Simulation summary

compound; symmetry; system; method; CBM effective mass [m0]
CdCu₂SiSSe₃; Cm; -; DFT-r2SCAN; 0.14
Pb₂FeC₆P₆; P3̄; -; rVV10; 0.47
AlIn₅Sb₆; C222; -; DFT-r2SCAN; 0.02
Cs₃PO₂S₂; Imm2; -; DFT-PBEsol; 0.40
AlGaBP₃; Cm; -; DFT-PBEsol; 0.34
InGa₂B₃N₆; P6̄2m; -; HSE06+D3; 0.39
In₂Se₅; Cc; -3% uniaxial strain along [100]; DFT (LDA); 0.26
InCuBe₂Te₄; I4̄2m; -; DFT-r2SCAN; 0.34
RbBeSb; P63/mmc; -; PBEsol+D3; 0.34
SiP₂O₆F₂; P3̄; +0.75% biaxial strain in the (0001) plane; r²SCAN+D3(BJ); 0.54
ZnMg₂O₃; I4/mmm; +1% biaxial strain in the (100) plane; mBJ; 0.38
magnesium indium selenide; P4̄2m; -; DFT-PBEsol; 0.13
sulfur; P3₂21; at 1.5 GPa; PBEsol+D3(BJ); 0.60
KHCl₂; I4/mcm; -; rev-vdW-DF2; 0.42
PCl5; P21/c; -; DFT (LDA); 1.27
AuAlO2; Pna21; on the lattice of AgAlO2; LAK; 0.73